Calculated properties

ZrNi, film, in (001) orientation,, approximately 8 Å thick, with Si on the outermost Ni sites
functional: PBE
WF: 3.90 eV